Computed values

Crystal & Symmetry & Functional & Remark & Result \\
\hline
Al2AsBi3In2 & No. 115 & LDA & - & elastic constant C44 25.76 GPa; Poisson's ratio (Hill average) 0.319; longitudinal speed of sound in a polycrystal 3.357 km/s; transverse speed of sound in a polycrystal 1.732 km/s; elastic Debye temperature 183.7 K \\
Al2Fe3Ga & No. 123 & HSE06 & doubtful: it relaxed to a cell whose proportions differ from the given one's by over 8% & elastic constant C44 57.62 GPa; largest spin moment on one atom 2.882 μB \\